Calculated properties

LiO2Cl in P4_2/ncm | r²SCAN+D3(BJ) (remark: doubtful) | hole effective mass (harmonic mean over directions) 4.410 m_0
HfSeHBr in R3m | r²SCAN+D3(BJ) | hole effective mass (harmonic mean over directions) 0.716 m_0
Al4In4Se3S5 in Pm | r²SCAN+rVV10 | hole effective mass (harmonic mean over directions) 0.623 m_0 | enthalpy of mixing ΔH_mix from the Pnma end members InAlS2 and InAlSe2 13.05 meV atom⁻¹
orthorhombic perovskite GaYO3 | r²SCAN+D3(BJ)-ATM | hole effective mass (harmonic mean over directions) 1.217 m_0
Pb3S2I2 in C2/m | r²SCAN+SOC | hole effective mass (harmonic mean over directions) 0.342 m_0
BaCaY4O8 in F-43m | r2SCAN | hole effective mass (harmonic mean over directions) 1.810 m_0 | GH 39.70 GPa | polycrystalline Young's modulus (Hill) 106.8 GPa | enthalpy of mixing ΔH_mix from the Fd-3m end members BaY2O4 and CaY2O4 10.83 meV atom⁻¹ | ν (Hill average) 0.345 | isotropic aggregate VP 5.986 km s⁻¹
LaTeO4F in C2/m | r²SCAN+D3(BJ)-ATM (remark: doubtful) | hole effective mass (harmonic mean over directions) 5.436 m_0
Ga4AlAsSb4 in Cm | r2SCAN | hole effective mass (harmonic mean over directions) 0.091 m_0
ZnLiNaTe2 in P3m1 | r²SCAN+SOC | hole effective mass (harmonic mean over directions) 0.374 m_0
SnGeS2Se2 in Cm | r²SCAN+D3(BJ) (remark: doubtful: differences from other cells or methods may come from unequal k-meshes, smearings or other settings) | hole effective mass (harmonic mean over directions) 0.582 m_0
GaAlAg2SSe3 in P1 | r2SCAN | hole effective mass (harmonic mean over directions) 0.463 m_0 | median optical excitation energy 5.603 eV | enthalpy of mixing ΔH_mix from the C2 end members Ag2Al2SSe3 and Ag2Ga2SSe3 1.427 meV atom⁻¹
WAl2O6 in P-31m | r2SCAN | hole effective mass (harmonic mean over directions) 0.823 m_0
ScNa2SbS4 in P2/m | PBEsol (remark: doubtful) | hole effective mass (harmonic mean over directions) 0.387 m_0
ordered GaTe0.5Se0.5 in C2/m | r²SCAN+D3(BJ) | hole effective mass (harmonic mean over directions) 0.311 m_0
Al2ScInO6 in Cm | LDA | hole effective mass (harmonic mean over directions) 2.741 m_0
Zn2CdMgO4 in I-4m2 | HSE06 (remark: doubtful) | hole effective mass (harmonic mean over directions) 0.651 m_0
Nb2TaLiO8 in P-1 | r2SCAN (remark: doubtful) | hole effective mass (harmonic mean over directions) 2.295 m_0
rhombohedral CrCl3 in R-3, sheet, 2 layers | rev-vdW-DF2 | hole effective mass (harmonic mean over directions) 2.789 m_0 | largest single-site spin moment (m_max) 2.843 Bohr magnetons
GaAlAg2STe3 in P1 | r2SCAN | hole effective mass (harmonic mean over directions) 0.294 m_0 | GH 18.14 GPa | polycrystalline Young's modulus (Hill) 48.56 GPa | enthalpy of mixing ΔH_mix from the C2 end members Ag2Ga2STe3 and Ag2Al2STe3 0.696 meV atom⁻¹ | ν (Hill average) 0.338 | isotropic aggregate VP 3.713 km s⁻¹
ThFr2I6 in P-3m1 | r2SCAN (remark: doubtful) | hole effective mass (harmonic mean over directions) 1.160 m_0
ordered AlP0.2As0.8 in Imm2 | PBEsol | hole effective mass (harmonic mean over directions) 0.410 m_0 | GH 40.66 GPa | polycrystalline Young's modulus (Hill) 103.3 GPa | ν (Hill average) 0.271 | Vickers hardness (empirical model) 6.140 GPa | isotropic aggregate VP 6.121 km s⁻¹
Al8GaInP8Sb2 in C2 | r²SCAN+D3(BJ) | hole effective mass (harmonic mean over directions) 0.338 m_0
ordered In0.75Ga0.25Se in Cm | LDA (remark: doubtful: the gap is so narrow that the bands may be inverted) | hole effective mass (harmonic mean over directions) 0.089 m_0
Bi3SbGa2Te9 in Cm | MS1 (remark: doubtful: the gap is so narrow that the bands may be inverted) | hole effective mass (harmonic mean over directions) 0.359 m_0